We ran r2SCAN meta-GGA on oxygen vacancy (V_O) close to the interface between amorphous Al2O3 and amorphous SiO2 (at a depth of 5.2 Å in amorphous Al2O3 from interface 1, 4-fold coordinated by Al) (remark: one site in one model; the glass itself may hold the carrier; not converged with the cell's size; the same calculation in HSE06 missed its lab check) and found that its Fermi level above the amorphous Al2O3 VBM at which charge states 0 and -2 have equal formation energy is 4.23 eV.